## fcc Cu(111) under a thin melt-quenched Ti layer, layer of 26 atoms per nm², mean of 2 samples, 89 Å² surface cell
DFT-r2SCAN results
remark: a learned potential made the layer
mean Cu-Ti bond length between added atoms and the substrate: 2.88 Å